We ran r2SCAN+rVV10 on the reaction N-H* + butanal → N-(butanal·H)* on AlN(0001) surface terminated by NH2 on three quarters of the top Al and by NH3 on the remaining quarter (1.00 nm² of surface per supercell) (remark: the polar slab has an unscreened field) and found that its dTS(H–O) of the bond formed in the reaction is 1.60 Å, its dTS(C–N) of the bond formed in the reaction is 1.90 Å, its dTS(N–H) of the bond cleaved in the reaction is 1.05 Å, its lower bound on the saddle-point imaginary frequency is 162 cm^-1 and its zero-point energy difference between the transition state and the separated reactants is 0.08 eV.

When the reaction OH* + AcOH → OAc* + H2O (AcOH = acetic acid) on a-HfO2 with a surface OH coverage of 6.7 per nm² (1.19 nm² of surface per supercell) is calculated with r2SCAN+rVV10 (remark: one patch of a glass that a learned potential made), the dTS(H–O) of the bond formed in the reaction is 1.23 Å, the dTS(Hf–O) of the bond formed in the reaction is 2.49 Å, the dTS(O–H) of the bond cleaved in the reaction is 1.20 Å, the dTS(Hf–O) of the bond cleaved in the reaction is 2.18 Å and the lower bound on the saddle-point imaginary frequency is 246 cm^-1.